vacancy left by removing one Ti atom from the Si/Ti-terminated (10-11) surface of Mn₅Si₃-type Ti₅Si₃, most stable termination, unreconstructed by RPBE (remark: the same calculation in r2SCAN missed its lab check on pure metals' adatoms; uses lower magnetic states in which it wasn't relaxed; the path runs obliquely to this direction) => migration barrier (along [010]) 2.41 eV, activation energy of diffusion, formation plus migration (along [010], stoichiometric crystal at 300 °C) 2.74 eV, migration barrier (across [010]) 2.41 eV, activation energy of diffusion, formation plus migration (across [010], stoichiometric crystal at 300 °C) 2.74 eV
ZrN (Fm-3m, no. 225), vacancy-assisted Al migration, replacing nitrogen, with a nitrogen-site vacancy as its partner by RPBE on r²SCAN geometries (remark: not checked against measurements; activation energies built on it missed their lab check) => migration barrier (in all three dimensions) 2.43 eV, top of the highest hop in which the guest moves (above the lowest guest-vacancy pair) 2.43 eV